Simulation summary

When ordered Sn0.25Ge0.5Si0.25 in Cm is calculated with HSE06, the calculated Eg is 0.45 eV.